Simulation summary

Formula; Space group; System; Functional; Remark; Result
BAs; F-43m; (111) surface, 19.3 Å slab, cut between atomic planes 2.07 Å apart, with B outermost on one side and As on the other, reconstructed in a cell of 3.38 × 5.86 Å, on the side cut with B outermost, for the outermost As atom; DFT-r2SCAN; may depend on the slab's thickness; "Bader charge -0.12 e; shortest As-B distance 2.056 Å"
NiSi; Pnma; (1 0 0) face, MnP-type structure, axes b < a < c, 15.3 Å slab, with a stepped cut in a cell of 6.49 × 6.49 Å at 118°, on one of the slab's two faces, for the outermost Ni atom; DFT-r2SCAN; may depend on the slab's thickness; "Bader charge -0.37 e; shortest Ni-Si distance 2.277 Å"